Calculated properties

Crystal  Symmetry  Theory  Result
yttrium zirconium tantalum nitride (Y₃Zr₂TaN₆)  C2/m  r²SCAN  states at Fermi level with spin-orbit coupling 0.27 per eV per atom; cohesive energy with spin-orbit coupling 6.80 eV/atom
C₁₀H₁₂I₄N₂Pb  P2₁/c  r2SCAN+rVV10  theoretical band gap 2.34 eV
arsenic  Pm3̄m  r²SCAN  reflectance (450 nm) 94 %; reflectance (550 nm) 94 %; reflectance (633 nm) 93 %; reflectance (650 nm) 93 %
Ti(HAsO₄)₂·H₂O  P2₁/c  r2SCAN + spin-orbit coupling  valence spin splitting 0.00 meV; valence spin splitting coefficient α 0.00 eV Å; conduction spin splitting 0.00 meV; conduction spin splitting coefficient α 0.00 eV Å
intermetallic Mg₂NiPdGa₄  Amm2  r²SCAN  elastic constant (C44) 37.8 GPa; elastic constant (C55) 39.4 GPa; elastic constant (C66) 55.4 GPa
cobalt tin sulfide (Co₂Sn₃S₃)  R3̄  r²SCAN  mean Bader charge (Co) 0.10 e; mean Bader charge (Sn) 0.78 e; mean Bader charge (S) -0.85 e
thallium scandium gallium chloride (Tl₂ScGaCl₆)  R3̄  r2SCAN+rVV10  quadrupole coupling size (Cl) 9.50 MHz; highest NQR line (Cl) 4.76 MHz
C₆H₈AgN₃O₂  P2₁  HSE06  theoretical band gap 5.27 eV
cesium calcium thulium bromide (CsCaTmBr₆)  P312  r2SCAN+rVV10  electrons per atom (filled shells, Cs 5p) 6.0; band centre from the valence band top (filled shells, Cs 5p) -6.14 eV; electrons per atom (filled shells, Tm 5d) 1.7; electrons per atom (filled shells, Br 4p) 5.6; band centre from the valence band top (filled shells, Br 4p) -0.89 eV
intermetallic MoRu₃  Pmmn  r²SCAN  plasma frequency 5.80 eV; rms Fermi velocity 4.26 ×10⁵ m/s; resistivity times mean free path 6.80 ×10⁻¹⁶ Ω m²; lowest plasma frequency 4.90 eV; highest plasma frequency 6.98 eV; resistivity times mean free path along best axis 4.62 ×10⁻¹⁶ Ω m²
Li₂SrSbH  Cmcm  r2SCAN + spin-orbit coupling  valence spin splitting 0.00 meV; valence spin splitting coefficient α 0.00 eV Å; conduction spin splitting 0.00 meV; conduction spin splitting coefficient α 0.00 eV Å
intermetallic Lu₂OsPd  P4/mmm  r²SCAN  mean interband ε2 from 800 to 2500 nm 34
yttrium germanide (YGe₂)  Cmcm  r²SCAN  mean Bader charge (Y) 1.64 e; mean Bader charge (Ge) -0.82 e
C₉H₉NO₂  P1̄  r2SCAN+rVV10  mean Bader basin volume (C) 9.0 Å³; mean Bader basin volume (H) 6.0 Å³; mean Bader basin volume (O) 16.5 Å³; mean Bader basin volume (N) 14.2 Å³
La3Ni2Ge4  C2/m  r²SCAN  absorption of a small sphere in water (400 to 700 nm) 15 μm²/μm³; absorption of a small sphere in water (700 to 1350 nm) 7.4 μm²/μm³
Rb2B2P2S9  Pmn21  r2SCAN+rVV10  volume 23.7 Å³ per atom
intermetallic Ca₂In₇Sn₂  C2/m  r²SCAN  resistivity times mean free path along worst axis 18.7 ×10⁻¹⁶ Ω m²
intermetallic YFeAl₅  P4/mmm  r²SCAN  permittivity at 633 nm (ε1) 1.6; permittivity at 633 nm (ε2) 22
potassium beryllium hydride (KBe₂H₅)  C2  r²SCAN  nearest neighbours (Be–H) 1.40 Å; nearest neighbours (K–H) 2.60 Å
C14S4F8  P21/c  HSE06  theoretical band gap 3.18 eV
rubidium yttrium actinium oxide (Rb₂YAcO₄)  P2/m  r2SCAN shifted to the HSE06 gap  onset of direct absorption at 1 per μm 4.74 eV; theoretical onset above band gap 0.59 eV; onset of direct absorption at 10 per μm 5.47 eV; direct absorption at 589 nm 0.00 per μm; efficiency of an ideal solar cell 0.5 μm thick by direct absorption 0.0 %
Ac₃PN₅  I4/mcm  r²SCAN  states at the Fermi level per eV per atom of its element (Ac 6d) 0.071; states at the Fermi level per eV per atom of its element (Ac 5f) 0.052; states at the Fermi level per eV per atom of its element (P 3p) 0.002; states at the Fermi level per eV per atom of its element (N 2p) 0.44
Mg₃PN  Pnma  r²SCAN  electron density of states mass 0.35 m_e; effective density of conduction states at 300 K 5.3e+18 per cm³; distance to the next conduction band 0.06 eV; hole mass 0.62 m_e; hole density of states mass 0.64 m_e; effective density of valence states at 300 K 1.3e+19 per cm³
NaSn₂(AsO₄)₃  R3̄c  r²SCAN  formation energy -1.59 eV per atom
BaYPd8B2  P6/mmm  r²SCAN  mean Bader charge (Ba) 1.24 e; mean Bader charge (Y) 1.86 e; mean Bader charge (Pd) -0.42 e; mean Bader charge (B) 0.13 e
gallium sulfide (GaS₂)  P1̄  HSE06  theoretical band gap 2.17 eV
La₂WO₄(TeO₃)₂  C2/c  r²SCAN  distance to the next valence band 0.00 eV
Fr3PtO4  I4/mmm  r²SCAN  volume 24.5 Å³ per atom
manganese palladium boride (Mn₅Pd₁₅B)  P4/mmm  r²SCAN  magnetisation 0.90 T; spin polarisation at Fermi level -26 %
cesium chromium fluoride (CsCrF₆)  R3̄m  r2SCAN+U  nearest neighbours (Cr–F) 1.77 Å; nearest neighbours (Cs–F) 3.11 Å
intermetallic SrCu₈Zn₄  I4/mmm  r²SCAN  shear modulus 33.0 GPa; Young's modulus 88.5 GPa; Poisson ratio 0.34; density 7.72 g/cm³; hydrostatic bulk modulus 91.7 GPa; universal anisotropy index 1.1
Hg3UTe2Br6  C2/m  r2SCAN+U  electron mass (at 6° from [10−1]) 8.5 m_e; electron mass (along b) 8.8 m_e; electron mass (at 25° from the normal to the ab plane) 34 m_e